Simulation summary

Q: What does ωB97M-V without VV10//ωB97X-D3(BJ) give for gaseous Mo(C2H4)(CO)5 (name: pentacarbonyl(ethylene)molybdenum) (remark: not checked against measurements)?
A: The mean static electronic polarizability ⟨α⟩ is 22.2 Å³.